First-principles data

antipolar orthorhombic (Pbca) HfO2 with Ti on 6.25% of the cation sites, clamped to the polar phase's (001) plane at +1% biaxial strain, in its own lowest orientation, one quasi-random Hf30Ti2O64 cell
functional: HSE06 on r²SCAN+rVV10 geometries
remark: not checked against measurements
calculated band gap (counting any defect levels): 4.67 eV

bare Mo(110) slab, surface Mo atom (bonded to 10 Mo, and to 2 F of the adsorbate; level with the adsorbate-free surface's top heavy atom; one of 2 alike) beside reacted SF4 (split into S (on Mo) and 4 × F (on Mo)), adsorption density 0.89 nm⁻²
functional: PBEsol ΔSCF on r²SCAN+rVV10 geometries
remark: its lab check passed, but had no case like this; other products may be lower
core-level Mo 3d5/2 binding energy (from the Fermi level, calibrated to one measured line): 227.91 eV
core-level Mo 3d5/2 binding-energy shift (relative to the substrate's own line): 0.02 eV

Ga dangling-bond centre with two As and one O neighbours near the interface of Al$_2$O$_3$ and cation-terminated In$_{0.5}$Ga$_{0.5}$As(001), 0.5 Å into the In0.5Ga0.5As from interface 2, the lower cation-terminated (001) face of In0.5Ga0.5As against Al2O3, total charge 0, reaction: Ga-F + H2O → Ga-OH + HF
functional: HISS
remark: one path at one site in one model; an end point may not be fully relaxed; more than one step, with one saddle converged; not checked against measurements
energy of the transition state relative to the neutral passivated site alone and H2O in the gas: 0.88 eV

the reaction WBr5(g) + 5/2 H2(g) → W(s) + 5 HBr(g)
functional: r²SCAN+rVV10//rev-vdW-DF2
remark: this method missed its lab check, putting depositions too far uphill
electronic reaction energy: 0.99 eV
reaction free energy with each gas at 1 bar (200 °C): -0.12 eV
reaction free energy with each gas at 1 bar (300 °C): -0.34 eV
reaction free energy with each gas at 1 bar (400 °C): -0.55 eV

amorphous Al2O3 between Mo(110) electrodes with 6.2 more O per nm², Mo atom (bonded to 1 H at 1.85 Å and 10 Mo at 2.62 to 3.16 Å; bonded to the added H; 2.0 Å into the electrode from the electrode's outer plane) at interstitial H (3.3 Å into the electrode from the electrode's outer plane) in a stack
functional: LAK ΔSCF on r²SCAN geometries
remark: atoms' shifts narrowly missed their lab check; one small model of the interface; the stack has a lower, rebuilt form
core-level Mo 3d5/2 binding energy (from the Fermi level, calibrated to one measured line): 228.14 eV
core-level Mo 3d binding-energy shift (relative to the mean line inside the electrode without the defect): 0.02 eV

α-cristobalite SiO$_2$(101) surface with 4.9 single silanol groups per nm², band of the umbrella of CH3 bonded to Si (3 modes per cell) at the reacting site before the step O-SiMe3* + Sn(NMe2)4 → O-Sn(NMe2)3* + SiMe3(NMe2) (earlier: SiMe3(NMe2) binds at O-H and loses NMe2 as HNMe2), cell area 1.6 nm²
functional: PBEsol
remark: not checked against measurements; rough, from few k-points
infrared intensity (per cell, summed over both in-plane directions): 99 km/mol

surface reaction HCHO_ads → HCO_ads + H_ads on Rh(111) with 3.0 × 10¹⁴ cm⁻² of preadsorbed PF$_3$, surface cell area 1.01 nm²
functional: r²SCAN+rVV10//rev-vdW-DF2
remark: not checked against measurements; the slab's lower magnetic state isn't used
reaction energy (each species adsorbed separately): -0.56 eV

amorphous In-Zn-O (In:Zn = 1:1) containing one interstitial O$_2$ molecule, at a site beside a void where it rests at charge 0 as a triplet O2 molecule, with O bonded to In at 2.58 Å, and O bonded to Zn at 2.19 Å, Fermi level at the conduction band minimum, against O2 gas
functional: DD-PBE0
remark: a learned potential made the glass; not checked against measurements, and a related check on crystals missed; without dispersion; one site in one model; includes a lasting rearrangement of the glass
formation energy (charge -1): 0.75 eV